Sr2CuNiO4 [P4/mmm] | r2SCAN | formation energy -2.0 eV per atom